Calculated properties

splitting of chemisorbed SiCl$_3$I into adsorbed SiCl$_3$ and an iodine adatom on Si-terminated WSi$_2$(112) with the tetragonal structure
functional: optB88-vdW//rev-vdW-DF2
remark: not checked against measurements
reaction energy with each species adsorbed separately: -1.65 eV

the reaction BCl* + H* → HCl* + B* on Rh(111)
functional: r2SCAN+rVV10//rev-vdW-DF2
remark: not checked against measurements; the slab's lower magnetic state isn't used
reaction energy with each species adsorbed separately: 1.77 eV

surface reaction CH$_2$C(CH)OH_ads → CH$_2$C(CH)O_ads + H_ads on single-crystal Ru(10$\bar{1}$5)
functional: r2SCAN+rVV10//rev-vdW-DF2
remark: not checked against measurements
reaction energy with each species adsorbed separately: -0.93 eV

the reaction CHCCHCH(C)O* → CHCCH* + CCHO* on Mo(111)
functional: rev-vdW-DF2
remark: not checked against measurements
reaction energy with each species adsorbed separately: -0.77 eV

CH$_2$CHCH$_2$* → CH$_2$CHCH* + H* on Co/Si-terminated CoSi(100)
functional: RPBE//rev-vdW-DF2
remark: not checked against measurements
reaction energy with each species adsorbed separately: 0.59 eV

amorphous SiO2 with 4.1 OH per nm², reaction O-H* + Hf(OiPr)4 → O-Hf(OiPr)3* + iPrOH (Hf(OiPr)4 = tetraisopropoxohafnium) at a full inhibitor layer of bis(dimethylamino)dimethylsilane (bound by SiMe2(NMe2)2 + H* → SiC4H12N* + C2H7N; 2.1 per nm²), 1.45 nm² cell
functional: r2SCAN+rVV10
remark: not checked against measurements; one patch of a glass that a learned potential made; the separated products may be too high; the slab has a lower form
ΔE, separated reactants → separated products: -0.27 eV

elementary step Al(CH$_3$)Br* + * → Al(CH$_3$)* + Br* on Al$_3$Ta(110) with Al termination
functional: r2SCAN+rVV10//rev-vdW-DF2
remark: this method puts whole depositions too far uphill
reaction energy with each species adsorbed separately: 0.47 eV

amorphous TiO$_2$ with 4.1 OH/nm², reaction [C2H5O]* + MoO2Cl2 → Cl* + [C2H5O]MoO2Cl at a full inhibitor layer of ethanol (bound by EtOH + OH* → C2H5O* + H2O; 4.1 per nm²), less one molecule per cell,, in-plane cell area 1.46 nm²
functional: rev-vdW-DF2//r2SCAN+rVV10
remark: not checked against measurements; one patch of a glass that a learned potential made
ΔE, separated reactants → separated products: 0.02 eV

Ni(tmeda)Cl$_2$* + AlH$_2$* → Ni(tmeda)Cl* + AlH$_2$Cl* on the Al/Ni-terminated NiAl(110) surface, tmeda: tetramethylethylenediamine
functional: r2SCAN+rVV10//rev-vdW-DF2
remark: this method puts whole depositions too far uphill
reaction energy with each species adsorbed separately: -1.17 eV

surface reaction CCN_ads → CN_ads + C$_{ads}$ at the Si-terminated (110) surface of Mo$_3$Si
functional: optB88-vdW//rev-vdW-DF2
remark: not checked against measurements
reaction energy with each species adsorbed separately: 1.02 eV

elementary step SiBrI$_3$* + * → SiI$_3$* + Br* on NbSi$_2$(10$\bar{1}$2) with Si termination
functional: RPBE//rev-vdW-DF2
remark: not checked against measurements
reaction energy with each species adsorbed separately: -1.22 eV

the reaction SiCl2N(C(CH3)(NCH3))(CH3)* → Me-amd* + SiCl2* on Ni-terminated δ-Ni2Si(100) (axes b < a < c), Me-amd: N,N'-dimethylacetamidinate
functional: RPBE//rev-vdW-DF2
remark: not checked against measurements
reaction energy with each species adsorbed separately: 0.13 eV

reaction acac* → CH3C(CH)O* + CH3CO* on Cu(111), acac: acetylacetonate
functional: optB88-vdW//rev-vdW-DF2
remark: not checked against measurements
reaction energy with each species adsorbed separately: 1.20 eV

hydroxylated m-ZrO$_2$($\bar{1}$11) with 4.5 bridging OH/nm², reaction O-H* + HfCl4 → O-HfCl3* + HCl at a full inhibitor layer of aniline (bound by aniline + OH* → C6H6N* + H2O; 2.3 per nm²), in-plane cell area 1.33 nm²
functional: HSE06-D3(BJ)//r2SCAN+rVV10
remark: not checked against measurements; the separated products may be too high
ΔE, separated reactants → separated products: -1.58 eV

reaction TaH3Cp2* → TaH3(Cp)* + (Cp)* on Si-terminated TaSi2(10-12)
functional: rev-vdW-DF2
remark: this method puts whole depositions too far uphill; the surface itself rearranges
reaction energy with each species adsorbed separately: -1.11 eV

Br loss from adsorbed MoO$_2$Br to give MoO$_2$* and Br* on β-Mo$_2$N(001) with Mo/N termination
functional: r2SCAN+rVV10//rev-vdW-DF2
remark: this method puts whole depositions too far uphill
reaction energy with each species adsorbed separately: -0.60 eV